Calculated properties

| compound | space group | case | functional | remark | principal value of A(⁶⁹Ga) closest to zero [MHz] | intermediate-magnitude principal value of the ⁶⁹Ga hyperfine tensor [MHz] | principal value of A(⁶⁹Ga) with the greatest magnitude [MHz] |
|---|---|---|---|---|---|---|---|
| wurtzite GaN | - | gallium–nitrogen divacancy (V(Ga)–V(N)), charge +3, spin 3/2, about Cs symmetry, nucleus: Ga with 4 N at 1.93 to 1.95 Å, 1.93 Å from the atom with the most spin, mean of 2 alike | HSE | a state with opposed spins is lower; the ground state is unsure; the isotropic part lacks core polarization | -36.9 | -37.1 | -38.3 |
| beta-Ga₂O₃ | - | native oxygen interstitial (Oᵢ), charge -1, spin 1/2, about Ci symmetry, nucleus: Ga with 6 O at 1.87 to 2.11 Å, 3.43 Å from the atom with the most spin, mean of 2 alike | HSE | this charge is never the stable one; the isotropic part lacks core polarization | -16.5 | -18.9 | -19.3 |
| InGaZnO₄ | P2/m | gallium–oxygen defect pair (Ga(Zn)–Oᵢ), Ga and Zn ordered in rows, charge 0, spin 1/2, about C1 symmetry, nucleus: Ga with 5 O at 1.82 to 2.25 Å, 4.21 Å from the atom with the most spin | HSE | this charge is never the stable one; the isotropic part lacks core polarization | 16.8 | 16.9 | 23.7 |
| zinc-blende GaAs | - | vacancy–hydrogen defect pair (V(As)–Hᵢ), charge -1, spin 1/2, about C1 symmetry, nucleus: Ga with 1 H at 1.58 Å and 3 As at 2.44 to 2.47 Å, 3.92 Å from the atom with the most spin | HSE | this charge is never the stable one; the isotropic part lacks core polarization | 116 | 117 | 139 |